Computed values

1. an N vacancy near the interface of amorphous Al2O3 on amorphous Si3N4, 5.2 Å into the amorphous Si3N4 from interface 2, at a site bonded to 3 Si: hybrid DFT (HSE06) (remark: one site in one model; a metastable level; not converged with the cell's size; this method missed its lab check; includes rebonding) ε_vert(-3→-2) − E_VBM(a-Si3N4) 1.76 eV, E_rel (q: -3 → -2, after the vertical transition) 0.41 eV, configuration coordinate displacement ΔQ for the -2/-3 transition 7.0 amu^½ Å
2. interstitial N near the interface of SiO2 on Si3N4, 1.2 Å into the amorphous SiO2 from interface 1, bonded to 1 N at charge +3, bonded to 3 Si at charge -3: hybrid DFT (HSE06) (remark: one site in one model; its rebonding leaves an atom further out short of a bond; the defect moves or rebonds away from this site; not converged with the cell's size; its depth differs with its charge; this method missed its lab check; includes rebonding) ε_vert(+2→+1) − E_VBM(a-Si3N4) 2.25 eV, E_rel (q: +2 → +1, after the vertical transition) 1.96 eV, configuration coordinate displacement ΔQ for the +2/+1 transition 21.2 amu^½ Å